Calculated properties

PBEsol gives the (010) Mo2C surface (Pnnm) (d_slab = 10.4 Å) a computed band gap of 0.0 eV. Measurements on bulk Mo2C (hexagonal, L'3 type, P63/mmc) find a band gap of 0 eV (a metal, no gap). r2SCAN gives a neutral vacancy on the palladium sublattice (next to 2 Nb, 8 Pd and 2 Sn) in NbPd6Sn (P4/mmm) (32-atom supercell) a mean outward shift of the defect site's first shell of neighbours of -0.041 Å and a largest shift of a host atom of 0.091 Å. rev-vdW-DF2 predicts that a phosphorus-for-sulfur substitution (site 4 of 4) in TaW3S8 (Imm2) (1 out of 16) has a density of states within about 0.4 eV of the Fermi level of 0.273 states/eV per atom. HSE06 gives the (100) MgHg2Zn2Se5 surface (I-4m2) (d_slab = 6.2 Å) a surface energy of 0.3 J/m2.